DFT results

| Compound | Symmetry | Case | Method | Remark | Result |
|---|---|---|---|---|---|
| SrPdAs | P6$_{3}$/mmc, no. 194 | Co substitutional on Pd (CoPd), 1 out of 8 | WC | doubtful | density of states within about 0.4 eV of the Fermi energy 0.545 states/eV per atom |
| Ca$_{2}$PtPdSn$_{4}$ | Amm2, no. 38 | neutral vacancy on the Pt sublattice (VPt), 32 atoms/cell | revTPSS | - | density of states within about 0.4 eV of the Fermi energy 0.378 states/eV per atom |
| Ti$_{2}$Ni$_{2}$GeSi | Pmc2$_{1}$, no. 26 | - | r²SCAN+rVV10 | - | density of states within about 0.4 eV of the Fermi energy 0.477 states/eV per atom |
| AgCu8In3 | Cm | neutral Cu vacancy (site 2 of 4), 36-atom cell | MS0 | - | density of states within about 0.4 eV of the Fermi energy 0.375 states/eV per atom |
| LaZnIn | P6$_{3}$mc, no. 186 | Ag substitutional on In (AgIn), 1 out of 8 | PBEsol | - | density of states within about 0.4 eV of the Fermi energy 0.595 states/eV per atom |
| Nb$_{4}$AlC$_{3}$ MAX phase | - | Li substitutional on Al (LiAl), 25% Li substitution | PBEsol | - | density of states within about 0.4 eV of the Fermi energy 0.323 states/eV per atom |
| HfZrNb$_{2}$N$_{4}$ | P3m1, no. 156 | neutral vacancy on the Hf sublattice (VHf), 32 atoms/cell | r²SCAN | - | density of states within about 0.4 eV of the Fermi energy 0.303 states/eV per atom |
| K$_{3}$Ag$_{2}$F$_{7}$ | Ccce, no. 68 | neutral vacancy on the K sublattice (VK) (9-fold site), 24 atoms/cell | vdW-DF-cx | - | density of states within about 0.4 eV of the Fermi energy 0.239 states/eV per atom |
| WAl$_{5}$ | P6$_{3}$22, no. 182 | Ir substitutional on Al (IrAl) (site 3 of 3), 1 out of 30 | r²SCAN+SOC | - | density of states within about 0.4 eV of the Fermi energy 0.264 states/eV per atom |
| Pd$_{13}$Sn$_{2}$ | P$\bar{1}$, no. 2 | neutral Pd-on-Sn antisite (PdSn), 30 atoms/cell | HSE03 | - | density of states within about 0.4 eV of the Fermi energy 0.954 states/eV per atom |
| Rh2CuSi | Fm-3m | - | HSE12s | - | density of states within about 0.4 eV of the Fermi energy 0.247 states/eV per atom |
| Zr3Co8In | P3m1 | - | r²SCAN | - | density of states within about 0.4 eV of the Fermi energy 0.979 states/eV per atom; DOS spin polarization near E$_{F}$ -43.19 %; highest spin magnetic moment among all atomic sites 1.731 Bohr magnetons |
| Y$_{8}$Si$_{3}$PTe$_{4}$ | R$\bar{3}$m, no. 166 | neutral Te-on-Si antisite (TeSi), 32 atoms/cell | HSE06 | - | density of states within about 0.4 eV of the Fermi energy 0.242 states/eV per atom |
| Mn3AuN | Pm-3m, #221 | - | r²SCAN | not the ground state | density of states within about 0.4 eV of the Fermi energy 0.255 states/eV per atom; DOS spin polarization near E$_{F}$ -16.09 %; highest spin magnetic moment among all atomic sites 3.465 Bohr magnetons |
| Y$_{4}$SiSeS$_{2}$ | P2/m, no. 10 | Lu substitutional on Y (LuY) (next to 3 S, 1 Se and 2 Si), 1 out of 16 | r²SCAN+SOC | - | density of states within about 0.4 eV of the Fermi energy 0.313 states/eV per atom |
| HfTi2Ga2 | P4/mbm | Hg substituting for Ga, 25% Hg | r²SCAN | - | density of states within about 0.4 eV of the Fermi energy 0.974 states/eV per atom |
| PtNi5Ga2 | I4/mmm | - | PBEsol | - | density of states within about 0.4 eV of the Fermi energy 0.973 states/eV per atom; DOS spin polarization near E$_{F}$ -26.82 %; highest spin magnetic moment among all atomic sites 0.336 Bohr magnetons |
| CaLaRu$_{2}$Sn$_{2}$ | P4mm, no. 99 | - | HSE06 | - | density of states within about 0.4 eV of the Fermi energy 0.398 states/eV per atom |
| hcp Co | P6$_{3}$/mmc, no. 194 | substitutional Ge dopant (GeCo), 6.25% Ge substitution | r²SCAN | - | density of states within about 0.4 eV of the Fermi energy 0.815 states/eV per atom; DOS spin polarization near E$_{F}$ -62.76 %; total magnetization of the cell 25.06 Bohr magnetons; highest spin magnetic moment among all atomic sites 1.790 Bohr magnetons |
| Ta3Nb5C6Si2 | P3m1 | - | TPSS | doubtful | density of states within about 0.4 eV of the Fermi energy 0.389 states/eV per atom |
| Pd$_{7}$BiAs$_{2}$ | Fmmm, no. 69 | Ag substitutional on Pd (AgPd) (4-fold site), 1 out of 21 | PBEsol | - | density of states within about 0.4 eV of the Fermi energy 0.470 states/eV per atom |
| Ag$_{2}$Al | Cm, no. 8 | neutral vacancy on the Ag sublattice (VAg) (site 3 of 4), 36 atoms/cell | HSE06 | - | density of states within about 0.4 eV of the Fermi energy 0.245 states/eV per atom |
| ScPd$_{4}$ZnIn$_{2}$ | Immm, no. 71 | - | optB88-vdW | - | density of states within about 0.4 eV of the Fermi energy 0.365 states/eV per atom |
| MnNi$_{5}$P | P4/mmm, no. 123 | neutral P-on-Mn antisite (PMn), 28 atoms/cell | LDA | - | density of states within about 0.4 eV of the Fermi energy 0.591 states/eV per atom; DOS spin polarization near E$_{F}$ 26.31 %; total magnetization of the cell 13.4 Bohr magnetons; highest spin magnetic moment among all atomic sites 3.373 Bohr magnetons |
| tetragonal Cr$_{2}$B | - | Ga substitutional on B (GaB), 1 out of 8 | r²SCAN-L | - | density of states within about 0.4 eV of the Fermi energy 0.878 states/eV per atom |
| Rh3Cu3S8 | R-3m | neutral Rh-on-Cu antisite (4-fold site), 28-atom cell | HSE06 | - | density of states within about 0.4 eV of the Fermi energy 0.376 states/eV per atom |
| Cu5AlP | P4/mmm | neutral H interstitial, 28-atom cell | LDA | - | density of states within about 0.4 eV of the Fermi energy 0.274 states/eV per atom |
| FeRhCo$_{2}$N | P2/m, no. 10 | O substitutional on N (ON), 1 out of 6 | PBEsol | - | density of states within about 0.4 eV of the Fermi energy 1.045 states/eV per atom; DOS spin polarization near E$_{F}$ -33.96 %; total magnetization of the cell 39.05 Bohr magnetons; highest spin magnetic moment among all atomic sites 2.477 Bohr magnetons |
| BaMg$_{6}$Zn$_{4}$ | P$\bar{6}$m2, no. 187 | neutral vacancy on the Zn sublattice (VZn) (9-fold site), 33 atoms/cell | OFR2 | - | density of states within about 0.4 eV of the Fermi energy 0.438 states/eV per atom |
| monoclinic MoP2Sb2W | Cm | Te_Sb (next to 1 Mo, 1 P and 2 W), 12.5% Te doping | PBEsol | - | density of states within about 0.4 eV of the Fermi energy 0.314 states/eV per atom |
| rhombohedral Sb | R$\bar{3}$m, no. 166 | substitutional Au dopant (AuSb), 3.12% Au substitution | optB88-vdW | - | density of states within about 0.4 eV of the Fermi energy 0.291 states/eV per atom |
| ZrSb | Cmcm, no. 63 | - | mTASK | - | density of states within about 0.4 eV of the Fermi energy 0.496 states/eV per atom |